a free-standing (100) film of 6 cation layers cut from polar orthorhombic (Pca21) ZrO2, polar axis c, 1×2 cell, bare, doped with 1 Ce for Zr per 51 Å² cell, dopants in the outermost cation layer by r²SCAN+rVV10 (remark: not checked against measurements) → solution energy per cerium atom from fluorite CeO₂, releasing monoclinic ZrO₂ -0.120 eV per Ce, doping-induced change in the vacuum level difference (dopant-side surface minus opposite surface) -0.20 eV